Computed values

a-Ga-Zn-O (cation ratio Ga:Zn = 2:1), Zn atom (neighbours O at 1.89, 1.94 and 1.98 Å; nearest metal Ga at 2.80 Å; 1.93 Å from the defect) at an O vacancy (charge +1; the missing O was bonded to 2 Ga and 1 Zn; nearest metals Zn at 1.9 Å, Ga at 2.1 Å, Ga at 2.3 Å, Ga at 3.5 Å and Zn at 3.8 Å); LAK on r²SCAN geometries (remark: a learned potential made the glass; this form is never the stable one in HSE06); net s spin on the atom (in its PAW sphere): 0.027 electrons; net p spin on the atom (in its PAW sphere): 0.041 electrons; net d spin on the atom (in its PAW sphere): 0.019 electrons
a-In-Ga-O (cation ratio In:Ga = 2:1), In atom (neighbours O at 2.12, 2.13, 2.17 and 2.26 Å; nearest metal In at 3.26 Å; 1.82 Å from the defect) with the most spin in its sphere at an O vacancy (charge +1; the missing O was bonded to 2 In and 1 Ga; nearest metals In at 1.8 Å, In at 2.1 Å, Ga at 2.6 Å, Ga at 3.2 Å and Ga at 3.4 Å); LAK on r²SCAN geometries (remark: a learned potential made the glass; this form is never the stable one in HSE06); net s spin on the atom (in its PAW sphere): 0.145 electrons; net p spin on the atom (in its PAW sphere): 0.104 electrons; net d spin on the atom (in its PAW sphere): -0.001 electrons
a-Ga-Zn-O (cation ratio Ga:Zn = 1:1), Ga atom (neighbours O at 1.84, 1.84, 1.84 and 1.86 Å; nearest metal Zn at 3.08 Å; 4.78 Å from the defect) at an O vacancy holding two H (charge +1; as H2; the missing O was bonded to 2 Ga and 2 Zn; nearest metals Ga at 1.9 Å, Zn at 2.4 Å, Zn at 3.0 Å, Zn at 3.0 Å and Ga at 3.1 Å); HSE06 on r²SCAN geometries (remark: a learned potential made the glass; this form is never the stable one in HSE06); net s spin on the atom (in its PAW sphere): 0.013 electrons; net p spin on the atom (in its PAW sphere): 0.010 electrons; net d spin on the atom (in its PAW sphere): 0.001 electrons
amorphous In-Zn oxide (In:Zn = 2:1), O atom (neighbours In at 2.13 Å (which has 4 O), In at 2.14 Å (5 O), In at 2.20 Å (6 O), In at 2.23 Å (6 O); 3.53 Å from the defect) at an O vacancy holding one H (charge 0; as H on metal; the missing O was bonded to 2 In and 1 Zn; nearest metals In at 2.0 Å, In at 2.0 Å, Zn at 3.0 Å, Zn at 3.3 Å and In at 3.7 Å); LAK on r²SCAN geometries (remark: a learned potential made the glass; it may ionize in a larger cell; this form is never the stable one in HSE06); net s spin on the atom (in its PAW sphere): 0.005 electrons; net p spin on the atom (in its PAW sphere): 0.055 electrons
low-density a-InGaZnO4 (ρ = 5.53 g/cm³), O atom (neighbours In at 2.03 Å (which has 4 O), In at 2.07 Å (5 O), In at 2.18 Å (6 O); 3.32 Å from the defect) at an O vacancy (charge +1; the missing O was bonded to 2 In and 2 Zn; nearest metals In at 1.9 Å, In at 2.2 Å, Zn at 2.4 Å, Zn at 3.1 Å and Zn at 3.6 Å); r2SCAN meta-GGA (remark: a learned potential made the glass; this form is never the stable one in HSE06); net s spin on the atom (in its PAW sphere): 0.002 electrons; net p spin on the atom (in its PAW sphere): 0.046 electrons
a-Ga-Zn-O (cation ratio Ga:Zn = 1:2), O atom (neighbours Ga at 1.81 Å (which has 3 O), Zn at 1.99 Å (5 O), Zn at 2.03 Å (3 O), Zn at 2.11 Å (4 O); 2.68 Å from the defect) at an O vacancy holding one H (charge 0; as H on metal; the missing O was bonded to 2 Ga and 1 Zn; nearest metals Zn at 1.6 Å, Ga at 1.8 Å, Zn at 3.0 Å, Ga at 3.0 Å and Zn at 3.4 Å); LAK on r²SCAN geometries (remark: a learned potential made the glass; this form is never the stable one in HSE06); net s spin on the atom (in its PAW sphere): 0.004 electrons; net p spin on the atom (in its PAW sphere): 0.076 electrons
a-InGaZnO (In:Ga:Zn = 1:3:6), O atom (neighbours Ga at 1.92 Å (which has 4 O), Zn at 1.96 Å (4 O), In at 2.09 Å (5 O); 1.95 Å from the defect) at an O vacancy (charge +1; the missing O was bonded to 1 In, 2 Ga and 1 Zn; nearest metals Ga at 1.7 Å, Zn at 1.9 Å, In at 2.5 Å, Ga at 2.7 Å and Ga at 3.0 Å); r2SCAN meta-GGA (remark: a learned potential made the glass; it may ionize in a larger cell; this form is never the stable one in HSE06); net s spin on the atom (in its PAW sphere): 0.011 electrons; net p spin on the atom (in its PAW sphere): 0.031 electrons
amorphous In-Zn oxide (In:Zn = 1:1), In atom (neighbours O at 2.05, 2.08, 2.14, 2.19 and 2.29 Å; nearest metal Zn at 2.97 Å; 2.9 Å from the defect) at interstitial H (charge 0; as H on metal; nearest metals Zn at 1.8 Å, Zn at 1.8 Å, In at 2.9 Å, In at 3.0 Å and Zn at 3.2 Å); HSE06 on r²SCAN geometries (remark: a learned potential made the glass; the structure isn't a minimum in HSE06; this form is never the stable one in HSE06); net s spin on the atom (in its PAW sphere): -0.002 electrons; net p spin on the atom (in its PAW sphere): -0.003 electrons; net d spin on the atom (in its PAW sphere): -0.001 electrons
amorphous In-Ga oxide (In:Ga = 1:5), Ga atom (neighbours O at 1.83, 1.85, 1.88 and 1.90 Å; nearest metal Ga at 3.05 Å; 4.72 Å from the defect) at an O vacancy (charge +1; the missing O was bonded to 3 Ga; nearest metals Ga at 1.7 Å, Ga at 1.9 Å, Ga at 2.3 Å, In at 3.5 Å and Ga at 3.7 Å); HSE06 on r²SCAN geometries (remark: a learned potential made the glass; this form is never the stable one in HSE06); net s spin on the atom (in its PAW sphere): 0.002 electrons; net p spin on the atom (in its PAW sphere): 0.003 electrons; net d spin on the atom (in its PAW sphere): 0.001 electrons
a-InGaZnO (In:Ga:Zn = 1:2:1), Zn atom (neighbours O at 1.89, 1.92, 1.99 and 2.15 Å; nearest metal In at 2.92 Å; 4.43 Å from the defect) at interstitial H (charge 0; as H on metal; nearest metals Zn at 1.7 Å, Ga at 2.5 Å, Ga at 2.8 Å, Ga at 2.9 Å and In at 2.9 Å); r2SCAN meta-GGA (remark: a learned potential made the glass; this form is never the stable one in HSE06); net s spin on the atom (in its PAW sphere): -0.001 electrons; net p spin on the atom (in its PAW sphere): 0.001 electrons; net d spin on the atom (in its PAW sphere): 0.006 electrons
a-InGaZnO (In:Ga:Zn = 2:1:2), Zn atom (neighbours O at 1.91, 1.96, 2.11 and 2.13 Å; H at 1.68 Å; nearest metal Ga at 2.89 Å; 1.68 Å from the defect) at interstitial H (charge 0; as H on metal; nearest metals Zn at 1.7 Å, Ga at 2.0 Å, In at 2.9 Å, In at 3.0 Å and Ga at 3.2 Å); LAK on r²SCAN geometries (remark: a learned potential made the glass; the structure isn't a minimum in HSE06; this form is never the stable one in HSE06); net s spin on the atom (in its PAW sphere): -0.002 electrons; net p spin on the atom (in its PAW sphere): 0.008 electrons; net d spin on the atom (in its PAW sphere): 0.087 electrons
a-InGaZnO (In:Ga:Zn = 3:1:2), H atom (neighbours In at 2.40 Å (which has 5 O); nearest O at 2.40 and 2.58 Å) with the most spin in its sphere at interstitial H (charge 0; as H on metal; nearest metals In at 2.4 Å, Zn at 2.7 Å, Zn at 2.8 Å, Zn at 3.0 Å and In at 3.1 Å); HSE06 on r²SCAN geometries (remark: a learned potential made the glass; the structure isn't a minimum in HSE06; this form is never the stable one in HSE06); net s spin on the atom (in its PAW sphere): 0.348 electrons
a-InGaZnO (In:Ga:Zn = 2:1:3), O atom (neighbours Ga at 1.86 Å (which has 4 O), In at 2.16 Å (5 O), In at 2.23 Å (6 O), In at 2.33 Å (6 O); 2.77 Å from the defect) at an O vacancy (charge +1; the missing O was bonded to 2 In, 1 Ga and 1 Zn; nearest metals Ga at 1.8 Å, In at 2.3 Å, In at 2.4 Å, Zn at 2.5 Å and Ga at 3.2 Å); r2SCAN meta-GGA (remark: a learned potential made the glass; it may ionize in a larger cell; this form is never the stable one in HSE06); net s spin on the atom (in its PAW sphere): 0.006 electrons; net p spin on the atom (in its PAW sphere): 0.033 electrons
Ga2O3 with an amorphous structure, Ga atom (neighbours O at 1.84, 1.85, 1.86 and 1.95 Å; nearest metal Ga at 2.95 Å; 2.09 Å from the defect) at an O vacancy (charge +1; the missing O was bonded to 4 Ga; nearest metals Ga at 1.7 Å, Ga at 2.1 Å, Ga at 2.2 Å, Ga at 2.3 Å and Ga at 3.3 Å); r2SCAN meta-GGA (remark: a learned potential made the glass; this form is never the stable one in HSE06); net s spin on the atom (in its PAW sphere): 0.006 electrons; net p spin on the atom (in its PAW sphere): 0.009 electrons; net d spin on the atom (in its PAW sphere): 0.008 electrons
a-InGaZnO (In:Ga:Zn = 5:1:6), O atom (neighbours Zn at 1.96 Å (which has 4 O), Zn at 2.13 Å (4 O), In at 2.17 Å (5 O), In at 2.30 Å (4 O); 2.91 Å from the defect) at an O vacancy holding one H (charge 0; as H on metal; the missing O was bonded to 2 In and 2 Zn; nearest metals In at 1.8 Å, In at 2.0 Å, In at 2.5 Å, Zn at 2.5 Å and Zn at 2.8 Å); r2SCAN meta-GGA (remark: a learned potential made the glass; it may ionize in a larger cell; this form is never the stable one in HSE06); net s spin on the atom (in its PAW sphere): 0.007 electrons; net p spin on the atom (in its PAW sphere): 0.049 electrons
a-In-Ga-O (cation ratio In:Ga = 1:2), H atom (neighbours Ga at 1.55 Å (which has 3 O); nearest O at 2.81 and 2.82 Å) at an O vacancy holding two H (charge +1; as two H on metals; the missing O was bonded to 1 In and 2 Ga; nearest metals Ga at 1.8 Å, In at 2.4 Å, In at 3.1 Å, Ga at 3.3 Å and Ga at 3.4 Å); LAK on r²SCAN geometries (remark: a learned potential made the glass; this form is never the stable one in HSE06); net s spin on the atom (in its PAW sphere): 0.006 electrons
amorphous Ga-Zn oxide (Ga:Zn = 5:1), Ga atom (neighbours O at 1.80, 1.85 and 1.89 Å; nearest metal Ga at 2.59 Å; 1.95 Å from the defect) with the most spin in its sphere at an O vacancy holding one H (charge 0; as H on metal; the missing O was bonded to 3 Ga; nearest metals Ga at 1.9 Å, Ga at 1.9 Å, Ga at 2.0 Å, Ga at 3.6 Å and Zn at 3.7 Å); LAK on r²SCAN geometries (remark: a learned potential made the glass; this form is never the stable one in HSE06); net s spin on the atom (in its PAW sphere): 0.065 electrons; net p spin on the atom (in its PAW sphere): 0.084 electrons; net d spin on the atom (in its PAW sphere): 0.013 electrons
a-Ga-Zn-O (cation ratio Ga:Zn = 1:5), Zn atom (neighbours O at 1.93, 1.98, 1.98 and 1.99 Å; nearest metal Zn at 2.89 Å; 4.16 Å from the defect) at interstitial H (charge 0; as H on metal; nearest metals Zn at 1.7 Å, Zn at 1.8 Å, Zn at 3.1 Å, Zn at 3.3 Å and Ga at 3.3 Å); HSE06 on r²SCAN geometries (remark: a learned potential made the glass; the structure isn't a minimum in HSE06; this form is never the stable one in HSE06); net s spin on the atom (in its PAW sphere): -0.004 electrons; net p spin on the atom (in its PAW sphere): 0.002 electrons; net d spin on the atom (in its PAW sphere): 0.012 electrons
a-InGaZnO (In:Ga:Zn = 1:3:2), Ga atom (neighbours O at 1.80, 1.83 and 1.89 Å; nearest metal Ga at 3.17 Å; 1.89 Å from the defect) with the most spin in its sphere at an O vacancy (charge +1; the missing O was bonded to 2 Ga and 1 Zn; nearest metals Ga at 1.9 Å, Zn at 2.0 Å, Ga at 2.2 Å, Ga at 3.7 Å and Zn at 3.9 Å); r2SCAN meta-GGA (remark: a learned potential made the glass; this form is never the stable one in HSE06); net s spin on the atom (in its PAW sphere): 0.046 electrons; net p spin on the atom (in its PAW sphere): 0.072 electrons; net d spin on the atom (in its PAW sphere): 0.009 electrons
a-In-Zn-O (cation ratio In:Zn = 1:2), Zn atom (neighbours O at 1.95, 1.97, 2.02 and 2.03 Å; H at 1.68 Å; nearest metal Zn at 2.84 Å; 1.68 Å from the defect) at interstitial H (charge 0; as H on metal; nearest metals Zn at 1.7 Å, In at 2.4 Å, Zn at 2.8 Å, In at 2.9 Å and Zn at 3.1 Å); LAK on r²SCAN geometries (remark: a learned potential made the glass; the structure isn't a minimum in HSE06; this form is never the stable one in HSE06); net s spin on the atom (in its PAW sphere): -0.016 electrons; net p spin on the atom (in its PAW sphere): -0.009 electrons; net d spin on the atom (in its PAW sphere): 0.122 electrons
a-InGaZnO (In:Ga:Zn = 2:3:1), In atom (neighbours O at 2.09, 2.13, 2.15, 2.24, 2.26 and 2.31 Å; nearest metal In at 3.25 Å; 3.88 Å from the defect) at an O vacancy (charge +1; the missing O was bonded to 1 In, 1 Ga and 1 Zn; nearest metals Ga at 1.7 Å, Zn at 2.0 Å, In at 2.1 Å, In at 3.2 Å and Zn at 3.5 Å); LAK on r²SCAN geometries (remark: a learned potential made the glass; this form is never the stable one in HSE06); net s spin on the atom (in its PAW sphere): 0.002 electrons; net p spin on the atom (in its PAW sphere): 0.002 electrons; net d spin on the atom (in its PAW sphere): 0.001 electrons
amorphous In-Ga-Zn oxide (In:Ga:Zn = 1:4:1), Ga atom (neighbours O at 1.91, 1.91, 1.94, 1.98 and 2.00 Å; nearest metal Ga at 2.91 Å; 4.72 Å from the defect) at an O vacancy (charge +1; the missing O was bonded to 3 Ga; nearest metals Ga at 1.8 Å, Ga at 2.0 Å, Ga at 2.2 Å, Ga at 3.1 Å and Zn at 3.1 Å); LAK on r²SCAN geometries (remark: a learned potential made the glass; it may ionize in a larger cell; this form is never the stable one in HSE06); net s spin on the atom (in its PAW sphere): 0.008 electrons; net p spin on the atom (in its PAW sphere): 0.005 electrons; net d spin on the atom (in its PAW sphere): 0.001 electrons
amorphous In-Ga-Zn oxide (In:Ga:Zn = 1:1:2), O atom (neighbours Zn at 1.95 Å (which has 4 O), Zn at 1.98 Å (4 O), Zn at 1.98 Å (4 O), In at 2.24 Å (4 O); 3.75 Å from the defect) at an O vacancy (charge +1; the missing O was bonded to 2 In and 1 Ga; nearest metals In at 2.1 Å, Ga at 2.5 Å, In at 2.6 Å, Zn at 3.1 Å and In at 4.0 Å); LAK on r²SCAN geometries (remark: a learned potential made the glass; this form is never the stable one in HSE06); net s spin on the atom (in its PAW sphere): 0.007 electrons; net p spin on the atom (in its PAW sphere): 0.071 electrons
a-InGaZnO (In:Ga:Zn = 3:2:1), O atom (neighbours Ga at 1.86 Å (which has 3 O), Ga at 2.08 Å (6 O), In at 2.16 Å (4 O), In at 2.32 Å (6 O); 3.22 Å from the defect) at an O vacancy holding one H (charge 0; as H on metal; the missing O was bonded to 1 In, 2 Ga and 1 Zn; nearest metals In at 1.8 Å, Ga at 2.0 Å, Zn at 2.2 Å, Ga at 2.5 Å and Ga at 3.5 Å); r2SCAN meta-GGA (remark: a learned potential made the glass; it may ionize in a larger cell; this form is never the stable one in HSE06); net s spin on the atom (in its PAW sphere): 0.005 electrons; net p spin on the atom (in its PAW sphere): 0.051 electrons